First-principles data

r2SCAN meta-GGA gives Cs2BaCd2S4 [C2/m] a theoretical energy gap of 2.27 eV. r2SCAN+rVV10 gives vanadium molybdenum tantalum selenide (VMo2TaSe8) [P3m1] ([11-20] axis strained uniaxially by -0.75%) a theoretical energy gap of 0.00 eV. HSE06 hybrid DFT predicts that VMo5Sn2 intermetallic [P-4m2] has a theoretical energy gap of 0.00 eV. LC-ωPBE gives MgSnSeTe [P6_3mc] a theoretical energy gap of 5.00 eV. RS-DDH predicts that ilmenite-type LiNbO3 ([1-100] axis strained uniaxially by +0.75%) has a theoretical energy gap of 6.16 eV. Measurements on unstrained LiNbO3 (trigonal, R3c) find a band gap of 4.2 eV (single crystal). r2SCAN meta-GGA gives ordered Hf0.5Ti0.5Ir2Zn [I-4m2] ((001)-plane biaxial strain: +1.6%, cell clamped out of plane) a theoretical energy gap of 0.00 eV. sX-LDA gives P [Cmme] a theoretical energy gap of 0.00 eV. In experiments on P (black phosphorus), the band gap is 0.3 eV (multilayer). rev-vdW-DF2 predicts that PbAs [C2/m] (-1.5% uniaxial strain along [001]) has a theoretical energy gap of 0.00 eV.